Computed values

At the ωB97M-V//r2SCAN+rVV10 level, the etch step (*O)2Si(OH)2 + COF2(g) → (*O)2SiF(OH) + COF(OH)(g) (COF2 replacing OH) on OH-terminated α-quartz SiO₂(0001) (9.7 geminal silanols/nm²) (1.44 nm² supercell) (remark: not checked against measurements) shows an adsorption energy before reaction (negative if bound) of -0.33 eV, a reaction energy ΔE = E(separated products) − E(separated reactants) of -0.47 eV, an energy change from the separated reactants to the products as adsorbed, desorption not included of -1.20 eV and an energy of the desorbed gaseous product relative to its adsorbed state of 0.73 eV.